First-principles data

LaNiRhIn [Pmma] was studied in r2SCAN+rVV10, where its mass density equals 8.62 g/cm³, its energy relative to competing phases equals 34 meV atom⁻¹, its cohesion energy equals 4.99 eV atom⁻¹ and its D(E$_F$) equals 0.66 per eV per atom.

Within r²SCAN, Ca$_5$Rh$_{19}$P$_{12}$ [P$\bar{6}$2m] is found to have a mass density of 7.83 g/cm³, an energy relative to competing phases of -48 meV atom⁻¹, a cohesion energy of 5.32 eV atom⁻¹ and a D(E$_F$) of 0.59 per eV per atom.

rhodium(III) oxide (Rh$_2$O$_3$) [R$\bar{3}$c] was studied in r²SCAN, where its mass density equals 7.96 g/cm³, its energy relative to competing phases equals 7 meV atom⁻¹ and its cohesion energy equals 4.75 eV atom⁻¹. In experiments on it, the density is 8.2 g/cm³ (rhombohedral).

Within r²SCAN, Rb$_2$KAlO$_3$ [C2/m] is found to have a mass density of 3.61 g/cm³, an energy relative to competing phases of 4 meV atom⁻¹ and a cohesion energy of 4.19 eV atom⁻¹.

potassium plumbite (K$_2$PbO$_2$) [P$\bar{1}$] was studied in r2SCAN+rVV10, where its mass density equals 4.84 g/cm³, its energy relative to competing phases equals -8 meV atom⁻¹ and its cohesion energy equals 3.56 eV atom⁻¹.

Within r2SCAN+U, Ga$_2$VO$_4$ [Imma] is found to have a mass density of 5.78 g/cm³, an energy relative to competing phases of 49 meV atom⁻¹ and a D(E$_F$) of 0.04 per eV per atom.

Cs$_2$PaF$_7$ [C2/c] was studied in r²SCAN, where its mass density equals 5.67 g/cm³, its energy relative to competing phases equals -25 meV atom⁻¹ and its cohesion energy equals 5.16 eV atom⁻¹.

Ti$_2$NbTl [Cmcm] was studied in r²SCAN, where its mass density equals 8.93 g/cm³, its energy relative to competing phases equals 9 meV atom⁻¹, its cohesion energy equals 4.52 eV atom⁻¹ and its D(E$_F$) equals 0.98 per eV per atom.

Mn4N3 [P4/mmm] was studied in r²SCAN, where its mass density equals 6.13 g/cm³, its energy relative to competing phases equals 17 meV atom⁻¹, its cohesion energy equals 4.47 eV atom⁻¹ and its D(E$_F$) equals 0.32 per eV per atom.

Within r²SCAN, Al$_3$Se [R$\bar{3}$m] is found to have a mass density of 3.46 g/cm³, an energy relative to competing phases of 358 meV atom⁻¹, a cohesion energy of 3.39 eV atom⁻¹ and a D(E$_F$) of 0.28 per eV per atom.

MgSO4 [Pnma] was studied in r²SCAN, where its mass density equals 2.93 g/cm³, its energy relative to competing phases equals 5 meV atom⁻¹ and its cohesion energy equals 4.79 eV atom⁻¹. Experiment gives MgSO4 (orthorhombic) a density of 2.908 g/cm³ (calculated from unit cell, X-ray). Experiment gives MgSO4 (phase not stated) a cohesive energy of 2708.1 kJ/mol, or 4.6779 eV per atom (298 K).

Within r²SCAN, Sr5(BO3)3Br [C2221] is found to have a mass density of 4.28 g/cm³, an energy relative to competing phases of 10 meV atom⁻¹ and a cohesion energy of 6.06 eV atom⁻¹.

SrRhGe$_2$ [Cmcm] was studied in r²SCAN, where its mass density equals 6.63 g/cm³, its energy relative to competing phases equals 93 meV atom⁻¹, its cohesion energy equals 4.40 eV atom⁻¹ and its D(E$_F$) equals 0.37 per eV per atom.

Within r²SCAN, Rh2Cd5 [Pbam] is found to have a mass density of 9.65 g/cm³, an energy relative to competing phases of -22 meV atom⁻¹, a cohesion energy of 2.52 eV atom⁻¹ and a D(E$_F$) of 0.40 per eV per atom.

Within r²SCAN, Na4OCl2 [I4/mmm] is found to have a mass density of 2.16 g/cm³, an energy relative to competing phases of 17 meV atom⁻¹ and a cohesion energy of 3.16 eV atom⁻¹.

Within r²SCAN, TiMnPt$_2$ [P4/mmm] is found to have a mass density of 13.82 g/cm³, an energy relative to competing phases of 18 meV atom⁻¹, a cohesion energy of 5.68 eV atom⁻¹ and a D(E$_F$) of 0.74 per eV per atom.

Within r²SCAN, Ho$_5$Re$_2$O$_{12}$ [C2/m] is found to have a mass density of 9.44 g/cm³.

Within r²SCAN, AgMg$_2$AlS$_4$ [I$\bar{4}$2m] is found to have a mass density of 2.94 g/cm³, an energy relative to competing phases of 9 meV atom⁻¹ and a cohesion energy of 4.00 eV atom⁻¹.

Sr2CdAs2 [Cmc21] was studied in r2SCAN+rVV10, where its mass density equals 5.10 g/cm³, its energy relative to competing phases equals -73 meV atom⁻¹ and its cohesion energy equals 3.42 eV atom⁻¹.

Within r²SCAN, ScMo$_2$O$_6$ [P4$_2$/mnm] (spin-restricted) is found to have a mass density of 5.45 g/cm³, a cohesion energy of 6.10 eV atom⁻¹ and a D(E$_F$) of 0.288 per eV per atom.

AgBi$_5$Nb$_4$O$_{18}$ [Cm] was studied in r2SCAN+rVV10, where its mass density equals 8.07 g/cm³, its energy relative to competing phases equals 2 meV atom⁻¹ and its cohesion energy equals 5.51 eV atom⁻¹.

Within r²SCAN, Fe$_3$Si$_2$ [R$\bar{3}$m] is found to have a mass density of 5.85 g/cm³, an energy relative to competing phases of 68 meV atom⁻¹, a cohesion energy of 4.85 eV atom⁻¹ and a D(E$_F$) of 0.35 per eV per atom.

L10 TiRh was studied in r²SCAN, where its mass density equals 8.50 g/cm³, its cohesion energy equals 5.85 eV atom⁻¹ and its D(E$_F$) equals 1.119 per eV per atom. When TiRh (phase not stated) is measured, the density is 8.31 g/cm³.

Within r²SCAN, NbCoB2 [Pnma] (no spin) is found to have a mass density of 7.59 g/cm³, a cohesion energy of 6.49 eV atom⁻¹ and a D(E$_F$) of 0.363 per eV per atom.

Ta$_5$B$_6$ [Cmmm] was studied in r²SCAN, where its mass density equals 13.76 g/cm³, its energy relative to competing phases equals -1 meV atom⁻¹, its cohesion energy equals 7.84 eV atom⁻¹ and its D(E$_F$) equals 0.23 per eV per atom.

Within r²SCAN, Ta2BC [Pmmn] is found to have a mass density of 14.25 g/cm³, an energy relative to competing phases of 3 meV atom⁻¹, a cohesion energy of 8.21 eV atom⁻¹ and a D(E$_F$) of 0.20 per eV per atom.

ZnC$_5$PO$_3$NH$_6$Cl$_2$ [P2$_1$/c] was studied in r2SCAN+D4, where its mass density equals 1.98 g/cm³ and its energy relative to competing phases equals 173 meV atom⁻¹.

calcium nitride hydride (Ca$_2$NH) [R$\bar{3}$m] was studied in r²SCAN, where its mass density equals 2.48 g/cm³, its energy relative to competing phases equals -49 meV atom⁻¹ and its cohesion energy equals 3.77 eV atom⁻¹.

TbCuGe [P6$_3$mc] was studied in PBEsol, where its mass density equals 8.89 g/cm³, its energy relative to competing phases equals -53 meV atom⁻¹ and its D(E$_F$) equals 0.16 per eV per atom.

triclinic copper metavanadate was studied in r2SCAN+rVV10, where its mass density equals 4.52 g/cm³, its energy relative to competing phases equals -20 meV atom⁻¹ and its cohesion energy equals 5.62 eV atom⁻¹.

SrAlSiH [P3m1] was studied in r²SCAN, where its mass density equals 3.12 g/cm³, its energy relative to competing phases equals -54 meV atom⁻¹ and its cohesion energy equals 3.62 eV atom⁻¹.

BaYF5 [C2/c] was studied in r²SCAN, where its mass density equals 5.09 g/cm³, its energy relative to competing phases equals 8 meV atom⁻¹ and its cohesion energy equals 5.89 eV atom⁻¹.